Task: estimate the r2SCAN+rVV10 result for Pd5S2 in #15.
Answer: formation enthalpy -0.25 eV per atom

Task: estimate the r2SCAN meta-GGA result for Pb3CrO6 in #36.
Answer: formation enthalpy -1.57 eV per atom

Q: What does r2SCAN meta-GGA give for KGdPdO3 in C2/m?
A: The formation enthalpy is -2.08 eV per atom.

Q: What does r2SCAN meta-GGA give for La3Ga4 in #71?
A: The formation enthalpy is -0.74 eV per atom.

Task: estimate the r2SCAN meta-GGA result for Ta2Nb3C4 in #12.
Answer: formation enthalpy -0.67 eV per atom

Q: What does r2SCAN meta-GGA give for Rb2MnTe2 in #72?
A: The formation enthalpy is -1.10 eV per atom.

Q: What does r2SCAN meta-GGA give for CsUO3F in P21/m?
A: The formation enthalpy is -3.17 eV per atom.

Q: What does r2SCAN+rVV10 give for Pb2SiSe4 in P21/c?
A: The formation enthalpy is -0.61 eV per atom.

Q: What does r2SCAN+rVV10 give for BiNi2InO6 in #146?
A: The formation enthalpy is -1.33 eV per atom.

Q: What does optB86b-vdW give for BiInSe3 in R-3m?
A: The formation enthalpy is -0.44 eV per atom.

Task: estimate the r2SCAN meta-GGA result for In2(CN2)3 in #167.
Answer: formation enthalpy -0.04 eV per atom

Task: estimate the r2SCAN meta-GGA result for Y2NiAl4Ge2 in I4/mmm.
Answer: formation enthalpy -0.69 eV per atom

Task: estimate the r2SCAN meta-GGA result for ErTa3C4 in #65.
Answer: formation enthalpy -0.69 eV per atom

Q: What does HSE06 hybrid DFT give for Zr2N2S in #194?
A: The formation enthalpy is -1.89 eV per atom.

Task: estimate the r2SCAN meta-GGA result for Pd4Ag3 in #12.
Answer: formation enthalpy -0.06 eV per atom

Task: estimate the r2SCAN meta-GGA result for Chevrel phase HoMo6Se8.
Answer: formation enthalpy -0.83 eV per atom

Q: What does r2SCAN+rVV10 give for CdGeSbAs in Cc?
A: The formation enthalpy is -0.05 eV per atom.

Task: estimate the r2SCAN+rVV10 result for CdInSbTe in #31.
Answer: formation enthalpy -0.35 eV per atom

Task: estimate the r2SCAN meta-GGA result for Sr7Nb6O21 in #148.
Answer: formation enthalpy -3.18 eV per atom

Q: What does r2SCAN meta-GGA give for YPt2Zn9 in #141?
A: The formation enthalpy is -0.45 eV per atom.

Task: estimate the r2SCAN meta-GGA result for Cr47Ge16 in #115 (no spin).
Answer: formation enthalpy 0.11 eV per atom

Task: estimate the r2SCAN meta-GGA result for Fe5Pt3 in #123.
Answer: formation enthalpy -0.26 eV per atom

Q: What does HSEsol give for Rb16K7BaRh8Cl48 in Cm?
A: The formation enthalpy is -1.68 eV per atom.

Q: What does r2SCAN meta-GGA give for MnFePd6 in P4/mmm?
A: The formation enthalpy is -0.26 eV per atom.